Calculated properties

At the r2SCAN on HSE06 geometries level, the titanium-magnesium pair (Ti_Hf–Mg_Hf) in HfZrO4 (HZO) (space group #7) (polar orthorhombic phase, Hf and Zr in alternate (001) planes, charge -1, spin 1/2, about C1 symmetry, nucleus: O with 2 Zr at 2.04 to 2.15 Å and 1 Hf at 2.15 Å, 2.81 Å from the atom with the most spin) (remark: this charge is never the stable one; in a test radical the isotropic part was over 25% off the all-electron value) shows a ¹⁷O Fermi contact term of -5.94 MHz and a ¹⁷O dipolar hyperfine coupling T (A∥ = a_iso + 2T) of -4.79 MHz.

According to DD-PBE0 on HSE06 geometries, the gallium-fluorine pair (Ga_Zr–F_O) in monoclinic zirconium oxide (space group #14) (charge +1, spin 1/2, on the O site with 3 Zr at a mean 2.09 Å, about C1 symmetry, nucleus: O with 1 Ga at 2.12 Å and 2 Zr at 2.30 to 2.33 Å, with the most spin) (remark: a lower, rearranged state exists) has a ¹⁷O Fermi contact term of -45.5 MHz, a ¹⁷O dipolar hyperfine coupling T (A∥ = a_iso + 2T) of -128 MHz, an electric quadrupole interaction constant eQV_zz/h of O-17 of -14.2 MHz and a Voronoi atomic spin population ρ of 0.877 electrons.

At the HSE06 level, an iridium substitutional on silicon in quartz (silicon dioxide) (space group #154) (charge -1, spin 1, about C2 symmetry, nucleus: O with 1 Si at 1.60 Å and 1 Ir at 1.95 Å, 1.95 Å from the atom with the most spin, mean of 2 alike) shows a ¹⁷O Fermi contact term of -5.38 MHz, a ¹⁷O dipolar hyperfine coupling T (A∥ = a_iso + 2T) of -10.6 MHz, an electric quadrupole interaction constant eQV_zz/h of O-17 of -4.96 MHz, a ηQ of 0.72, a Voronoi atomic spin population ρ of 0.118 electrons and a PAW-sphere s spin population of the atom of 0.002 electrons.

According to HSE06, a titanium substitutional on yttrium in cubic yttrium(III) oxide (space group #206) (charge +2, spin 1/2, on the Y site with 6 O at a mean 2.28 Å, about C1 symmetry, nucleus: O with 1 Ti at 1.90 Å and 3 Y at 2.40 to 2.54 Å, 2.83 Å from the atom with the most spin) has a ¹⁷O Fermi contact term of -7.77 MHz, a ¹⁷O dipolar hyperfine coupling T (A∥ = a_iso + 2T) of -8.59 MHz, an electric quadrupole interaction constant eQV_zz/h of O-17 of -1.60 MHz, a ηQ of 0.71, a Voronoi atomic spin population ρ of 0.049 electrons and a PAW-sphere s spin population of the atom of 0.001 electrons.

According to r2SCAN on HSE06 geometries, the copper-yttrium pair (Cu_i–Y_Hf) in baddeleyite-type hafnium dioxide (charge +1, spin 1/2, about C1 symmetry, nucleus: O with 1 Cu at 1.91 Å and 3 Hf at 2.13 to 2.19 Å, 1.91 Å from the atom with the most spin) (remark: in a test radical the isotropic part was over 25% off the all-electron value) has a ¹⁷O Fermi contact term of -37.0 MHz and a ¹⁷O dipolar hyperfine coupling T (A∥ = a_iso + 2T) of -18.8 MHz.

According to DD-PBE0 on HSE06 geometries, In on Ga's site next to Li on Ga's site in β-Ga2O3 (space group C2/m) (charge -1, spin 1/2, on the Ga site with 4 O at a mean 1.84 Å and the Ga site with 6 O at a mean 2.00 Å, about C1 symmetry, nucleus: O with 2 Ga at 1.78 to 1.84 Å and 1 Li at 1.83 Å, 2.77 Å from the atom with the most spin) has a ¹⁷O Fermi contact term of -8.29 MHz, a ¹⁷O dipolar hyperfine coupling T (A∥ = a_iso + 2T) of -7.37 MHz, an electric quadrupole interaction constant eQV_zz/h of O-17 of -5.63 MHz and a Voronoi atomic spin population ρ of 0.041 electrons.

According to PBEsol on HSE06 geometries, Y on Al's site next to interstitial O in α-Al2O3 (space group R-3c) (charge +1, spin 1/2, about C1 symmetry, nucleus: O with 1 O at 1.32 Å, 2 Al at 1.90 to 2.09 Å and 1 Y at 2.44 Å, 1.32 Å from the atom with the most spin) has a ¹⁷O Fermi contact term of -10.5 MHz, a ¹⁷O dipolar hyperfine coupling T (A∥ = a_iso + 2T) of -45.9 MHz, an electric quadrupole interaction constant eQV_zz/h of O-17 of -14.0 MHz and a Voronoi atomic spin population ρ of 0.250 electrons.

According to PBEsol on HSE06 geometries, the scandium-scandium pair (Sc_Mg–Sc_Mg) in MgO (magnesia) (charge 0, spin 1, about D2h symmetry, nucleus: O with 4 Mg at 2.00 to 2.15 Å and 2 Sc at 2.17 Å, 2.17 Å from the atom with the most spin, mean of 2 alike) has a ¹⁷O Fermi contact term of 1.83 MHz, a ¹⁷O dipolar hyperfine coupling T (A∥ = a_iso + 2T) of 1.67 MHz, an electric quadrupole interaction constant eQV_zz/h of O-17 of 0.77 MHz and a Voronoi atomic spin population ρ of 0.074 electrons.

According to DD-PBE0 on HSE06 geometries, N on O's site next to Ti on In's site in bixbyite In2O3 (space group Ia-3) (charge +3, spin 1/2, on the In site with 6 O at a mean 2.19 Å, about C1 symmetry, nucleus: O with 4 In at 2.09 to 2.30 Å, 3.24 Å from the atom with the most spin) has a ¹⁷O Fermi contact term of -2.41 MHz, a ¹⁷O dipolar hyperfine coupling T (A∥ = a_iso + 2T) of -2.04 MHz, an electric quadrupole interaction constant eQV_zz/h of O-17 of -1.88 MHz and a Voronoi atomic spin population ρ of 0.011 electrons.

According to PBEsol on HSE06 geometries, the nitrogen-nitrogen pair (N_O–N_O) in α-quartz germanium oxide (charge -1, spin 1/2, about C1 symmetry, nucleus: O with 2 Ge at 1.74 to 1.76 Å, 2.88 Å from the atom with the most spin) (remark: this charge is never the stable one) has a ¹⁷O Fermi contact term of -4.60 MHz, a ¹⁷O dipolar hyperfine coupling T (A∥ = a_iso + 2T) of -1.18 MHz, an electric quadrupole interaction constant eQV_zz/h of O-17 of -7.15 MHz and a Voronoi atomic spin population ρ of 0.006 electrons.

According to PBEsol on HSE06 geometries, Al on Si's site next to interstitial H in HfSiO4 (space group I41/amd) (charge +1, spin 1/2, about C1 symmetry, nucleus: O with 1 Si at 1.63 Å and 2 Hf at 2.12 to 2.33 Å, 2.67 Å from the atom with the most spin) has a ¹⁷O Fermi contact term of -4.90 MHz, a ¹⁷O dipolar hyperfine coupling T (A∥ = a_iso + 2T) of -11.6 MHz, an electric quadrupole interaction constant eQV_zz/h of O-17 of 2.44 MHz and a Voronoi atomic spin population ρ of 0.073 electrons.